Calculated properties

## TiCO3 (space group P-1)
r2SCAN+U+rVV10 results
magnetic moment: 0.00 μB per atom

## BiCo<sub>2</sub>GaO<sub>5</sub> (space group Pbca, No. 61)
r2SCAN+U+rVV10 results
magnetic moment: 0.00 μB per atom

## BaMnTaN<sub>3</sub> (space group P2<sub>1</sub>/c, No. 14)
r2SCAN meta-GGA results
magnetic moment: 0.00 μB per atom

## MoSbP (space group C2/m, No. 12)
r2SCAN+rVV10 results
magnetic moment: 0.00 μB per atom

## MnIrO<sub>4</sub> (space group Cmmm, No. 65)
r2SCAN+U results
magnetic moment: 0.35 μB per atom

## Al<sub>7</sub>C (space group R-3, No. 148)
r2SCAN meta-GGA results
magnetic moment: 0.00 μB per atom

## NbV<sub>2</sub>O<sub>6</sub> (space group P2<sub>1</sub>, No. 4)
r2SCAN+U results
magnetic moment: 0.33 μB per atom

## Sc<sub>2</sub>Ta<sub>2</sub>N (space group C2/m, No. 12)
r2SCAN meta-GGA results
remark: the magnetic order is undecided
magnetic moment: 0.00 μB per atom

## CuTi2MoO6 (space group P-1)
r2SCAN+U results
magnetic moment: 0.00 μB per atom

## Mn2Fe3Al3 (space group Immm)
r2SCAN meta-GGA results
magnetic moment: 0.00 μB per atom

## AgTiVO5 (space group Cc)
r2SCAN meta-GGA results
magnetic moment: 0.00 μB per atom

## Ba<sub>2</sub>Sm<sub>2</sub>Fe<sub>4</sub>O<sub>11</sub> (space group P4/mmm, No. 123)
r2SCAN meta-GGA results
remark: 4f moments left out
magnetic moment: 0.00 μB per atom

## GeSb<sub>2</sub>Se<sub>7</sub> (space group P2<sub>1</sub>/c, No. 14)
r2SCAN+rVV10 results
magnetic moment: 0.00 μB per atom

## ZrW2O7 (space group P63mc)
r2SCAN+rVV10 results
magnetic moment: 0.00 μB per atom

## Zn<sub>2</sub>OSe (space group P3, No. 143)
r2SCAN+rVV10 results
magnetic moment: 0.00 μB per atom

## TaNb<sub>4</sub>Mn<sub>4</sub>P<sub>4</sub> (space group I4/m, No. 87)
r2SCAN meta-GGA results
magnetic moment: 0.00 μB per atom

## Cu6CoMo4O16 (space group F-43m)
r2SCAN+U results
remark: the magnetic order is undecided
magnetic moment: 0.11 μB per atom

## Ni2MoO6 (space group P6322)
r2SCAN+U results
magnetic moment: 0.22 μB per atom

## InGeSb (space group P3, No. 143)
r2SCAN+rVV10 results
remark: the magnetic order is undecided
magnetic moment: 0.01 μB per atom

## AgHg<sub>2</sub>InSe<sub>4</sub> (space group I-42m, No. 121)
r2SCAN+rVV10 results
magnetic moment: 0.00 μB per atom

## TiRh<sub>3</sub>Bi<sub>12</sub> (space group R-3, No. 148)
r2SCAN+rVV10 results
magnetic moment: 0.00 μB per atom

## Li<sub>3</sub>FeN<sub>2</sub> (lithium iron nitride) (space group Cmce, No. 64)
r2SCAN meta-GGA results
magnetic moment: 0.00 μB per atom

## ScAlSe3 (space group C2/m)
r2SCAN+rVV10 results
magnetic moment: 0.00 μB per atom

## NdFeTe<sub>3</sub> (space group Cmcm, No. 63)
r2SCAN+rVV10 results
remark: 4f moments left out
magnetic moment: 0.00 μB per atom